Li₁₄MgSi₄ (I-42d, #122) was studied in r2SCAN meta-GGA, where its volume equals 15.9 Å³/atom.
YPu₂I₆ (C2/m, #12) was studied in r²SCAN+rVV10, where its volume equals 37.9 Å³/atom.